First-principles data

sodium hexatitanate (space group C2/m), cadmium incorporated on the sodium sublattice (CdNa), on 1 of 4 sublattice sites / B3LYP / calculated largest eigenvalue gap in the neighborhood of the Fermi level 3.299 eV / calculated E_gap (HOMO-LUMO) 1.533 eV / net spin magnetic moment per cell 1 Bohr magnetons / maximum local spin moment 0.648 Bohr magnetons; vs experiment: undoped Na2Ti6O13 (C2/m): band gap = 3.5 eV (powder)
V8Co (space group I4/mmm) / DFT-PBEsol / lowest optical phonon frequency at Γ (imaginary shown as negative) 155.9 cm⁻¹
Pt₃Ag₂ (space group P1), neutral silver monovacancy (VAg) (site 2 of 4), 30-atom supercell, Pt-rich conditions / DFT-PBEsol / ΔE_f 1.3 eV
SnGe3Si10 (space group R3m), neutral Ge vacancy (site 1 of 3), 42-atom cell, from the pure elements / SevenNet-0 (machine-learned potential) (remark: doubtful) / ΔE_f 2.3 eV